Computed values

crystal  symmetry  system  method  remark  result
monoclinic zirconia  P2_1/c  Ta-Y pair (TaZr–YZr), in its lowest form at each charge  HSE  not checked against measurements  relaxation volume of the defect with charge -1, electron chemical potential at the VBM 3.7 Å³; V_rel (q = -1, EF = CBM) 4.3 Å³
ZB gallium arsenide  -  As-Be pair (AsGa–BeGa), in its lowest form at each charge  r²SCAN  -  relaxation volume of the defect with charge -1, electron chemical potential at the VBM -1.7 Å³; V_rel (q = -1, EF = CBM) -19.5 Å³; minimum dE_f/dε over defect orientations for biaxial tensile strain in the (001) plane, q = -1, EF at the VBM 7 meV/%; upper bound over defect orientations of the formation energy change per unit tensile biaxial strain in the (001) plane, charge -1, Fermi level at VBM 10 meV/%; rate of change of the formation energy with uniaxial-stress tensile strain along [110], q = -1, Fermi energy at the valence band edge, lowest value over orientations -4 meV/%; upper limit over orientations of the formation energy vs. tensile strain slope, uniaxial stress along [110], charge -1, Fermi energy at the valence band edge 14 meV/%
zircon-type hafnium silicate  -  Fe interstitial (Fe_i), in the lowest form on its migration path  r²SCAN  not checked against measurements  V_rel (q = 0) 7.7 Å³
α-Al2O3  R-3c  Si on Al's site next to Zr on Al's site, in its lowest form at each charge  DD-r²SCAN  not checked against measurements  relaxation volume of the defect with charge -2, electron chemical potential at the VBM 26.2 Å³; V_rel (q = -2, EF = CBM) 10.1 Å³; ∂E^f/∂ε_biax, (001) plane, tensile ε > 0, q = -2, EF = VBM -1138 meV/%; dE_f/dε (uniaxial stress ∥ [100], tensile ε > 0, q = -2, EF = E_VBM) -401 meV/%
monoclinic hafnium oxide  -  Ca-Ta pair (CaHf–TaHf), in its lowest form at each charge  DD-r²SCAN  not checked against measurements  relaxation volume of the defect with charge -2, electron chemical potential at the VBM 8.3 Å³; V_rel (q = -2, EF = CBM) 5.8 Å³
zinc-blende indium phosphide  F-43m  Mg-N pair (MgIn–NP), in its lowest form at each charge  HSE  -  relaxation volume of the defect with charge -1, electron chemical potential at the VBM -29.8 Å³; V_rel (q = -1, EF = CBM) -44.0 Å³; ∂E^f/∂ε_biax, (001) plane, tensile ε > 0, q = -1, EF = VBM 120 meV/%; rate of change of the formation energy with uniaxial-stress tensile strain along [110], q = -1, Fermi energy at the valence band edge, lowest value over orientations 57 meV/%; upper limit over orientations of the formation energy vs. tensile strain slope, uniaxial stress along [110], charge -1, Fermi energy at the valence band edge 61 meV/%
MgO  Fm-3m  vanadium (V, which isn't a vacancy) on Mg's site, in its lowest form at each charge  HSE  not checked against measurements  relaxation volume of the defect with charge +2, electron chemical potential at the VBM 1.7 Å³; V_rel (q = +2, EF = CBM) 22.3 Å³
alpha-quartz SiO2  P3221  S on O's site next to a vacancy of Si, in its lowest form at each charge  DD-r²SCAN  not checked against measurements  relaxation volume of the defect with charge +2, electron chemical potential at the VBM -6.0 Å³; V_rel (q = +2, EF = CBM) 35.3 Å³; ∂E^f/∂ε_biax, (001) plane, tensile ε > 0, q = +2, EF = VBM 20 meV/%; rate of change of the formation energy with uniaxial-stress tensile strain along [100], q = +2, Fermi energy at the valence band edge, lowest value over orientations -30 meV/%; upper limit over orientations of the formation energy vs. tensile strain slope, uniaxial stress along [100], charge +2, Fermi energy at the valence band edge 58 meV/%